Calculated properties

compound  space group  theory  E$_{f}$ [eV/atom]
TlFe2Se2  Cmcm  r²SCAN  -0.37
C$_{7}$H$_{7}$NO$_{3}$  P-1, No. 2  r²SCAN+rVV10  -0.34
Ca$_{6}$Au$_{5}$In  Cmmm, No. 65  r²SCAN  -0.76
YbHgPb  P6$_{3}$/mmc, No. 194  r²SCAN  -0.41
MgPd$_{5}$Si$_{2}$  Immm, No. 71  r²SCAN  -0.59
Na2Nb4O7(SeO3)4  P-1  r²SCAN  -2.00
Ac$_{2}$CuAlO$_{6}$  P4/mmm, No. 123  r²SCAN  -2.92
Co2Ni6Pt  C2/m  r²SCAN  -0.02
Er$_{2}$Cr$_{2}$C$_{3}$  C2/m, No. 12  r²SCAN  -0.39
FeTi$_{4}$(PO$_{4}$)$_{6}$  C2, No. 5  r²SCAN+U  -2.76
ScMg3Pd4  P4/mmm  r²SCAN  -0.78
MgCr$_{4}$S$_{8}$  F-43m, No. 216  r²SCAN  -0.99
RbIF$_{6}$  R-3, No. 148  r²SCAN  -2.03
Na$_{4}$LiCe$_{3}$S$_{8}$  R-3m, No. 166  r²SCAN  -1.85
SrRhGeN  P4/nmm, No. 129  r²SCAN  -0.84
LaWGe$_{3}$  P6$_{3}$/mmc, No. 194  r²SCAN  -0.40
C$_{26}$H$_{16}$N$_{8}$O$_{4}$  P-1, No. 2  r²SCAN+rVV10  -0.12
TiW$_{2}$Te$_{2}$Se$_{4}$  P3m1, No. 156  r²SCAN+rVV10  -0.56
Zr$_{4}$Ga$_{5}$Al  P4/m, No. 83  r²SCAN  -0.59
U$_{2}$Np$_{3}$O$_{10}$  P-1, No. 2  r²SCAN+U  -3.68
Ba$_{3}$SrSi$_{2}$O$_{8}$  P-3m1, No. 164  r²SCAN  -3.24
SrRhPF  P4/nmm, No. 129  r²SCAN  -2.27
ScMoC$_{2}$  P6$_{3}$/mmc, No. 194  r²SCAN  -0.46
V$_{5}$Ge  Cmmm, No. 65  r²SCAN  -0.17
Y$_{3}$InO  C2/c, No. 15  r²SCAN  -1.52
La$_{3}$Ni$_{2}$Rh$_{4}$  P-1, No. 2  r²SCAN  -0.61
Sc$_{12}$Co$_{6}$In  Im-3, No. 204  r²SCAN  -0.22
PbIn$_{2}$O$_{5}$  Cmcm, No. 63  r²SCAN  -1.48
Y6MnSb2  P-62m  r²SCAN+rVV10  -0.71
MgAg$_{2}$In$_{2}$  P-3m1, No. 164  r²SCAN  -0.13
WFe$_{3}$  P4/mmm, No. 123  r²SCAN  0.10
YCu$_{3}$  Pmmn, No. 59  r²SCAN  -0.17